Computed values

Within DFT-LDA, CoNiGeSi in P21/m, No. 11 (1 + 1 superlattice) is found to have a density of electronic states g(E) within roughly 0.4 eV on either side of the Fermi level of 0.444 states/eV per atom.
Within DFT (PBE), HfZrCN in P-6m2, No. 187 (2 + 2 superlattice) is found to have a density of electronic states g(E) within roughly 0.4 eV on either side of the Fermi level of 0.242 states/eV per atom.